1. beta-MnO2 in P42/mnm: r2SCANh computed minimum vertical gap between the valence and conduction bands 1.95 eV, mass density 5.30 g cm⁻³ [expt.: band gap 0.25 eV (pyrolusite), density 5 g/cm³ (pyrolusite, specific gravity)]